{"formula": "the gas-phase dissociative ionization e⁻ + Cu(NH2)(acac) → Cu(NH2)⁺ + acac + 2 e⁻", "case": "acac: acetylacetonato", "xc": "B2GP-PLYP-D3(BJ)//ωB97X-D3(BJ)", "remark": "not checked against measurements", "Eth (thermochemical, 0 K) [eV]": 10.61}
{"formula": "gas-phase ion-pair dissociation e⁻ + ReOCl → ReCl⁺ + O⁻ + e⁻", "xc": "r2SCAN-D4//ωB97X-D3(BJ)", "remark": "not checked against measurements; includes a large, rough spin-orbit shift", "Eth (thermochemical, 0 K) [eV]": 13.30}
{"formula": "the gas-phase dissociative ionization e⁻ + GeHEt → GeEt⁺ + H + 2 e⁻", "xc": "r2SCAN-D4//ωB97X-D3(BJ)", "remark": "not checked against measurements", "Eth (thermochemical, 0 K) [eV]": 9.73}
{"formula": "the gas-phase dissociative electron attachment e⁻ + ZnMe(CF3) → Zn(CF3)⁻ + CH3", "xc": "CCSD(T)//ωB97X-D3(BJ)", "remark": "not checked against measurements", "Eth (thermochemical, 0 K) [eV]": 1.45}
{"formula": "the gas-phase dissociative electron attachment e⁻ + Ga(tBu)3 → Ga(tBu)2 + tBu⁻", "xc": "r2SCAN-D4//ωB97X-D3(BJ)", "remark": "not checked against measurements", "Eth (thermochemical, 0 K) [eV]": 2.42}
{"formula": "gas-phase ion-pair dissociation e⁻ + AlOCl → AlCl⁺ + O⁻ + e⁻", "xc": "r2SCAN-D4//ωB97X-D3(BJ)", "remark": "not checked against measurements", "Eth (thermochemical, 0 K) [eV]": 12.03}
{"formula": "electron-attachment-induced cleavage of vapor-phase (SiH₃)₂O into neutral SiH₂(OSiH₃) and the atomic hydrogen anion", "xc": "ωB97M-V//ωB97X-D3(BJ)", "remark": "not checked against measurements", "Eth (thermochemical, 0 K) [eV]": 3.21}
{"formula": "the gas-phase dissociative electron attachment e⁻ + AlHI → AlH + I⁻", "xc": "ωB97M-V//ωB97X-D3(BJ)", "remark": "not checked against measurements", "Eth (thermochemical, 0 K) [eV]": -0.93}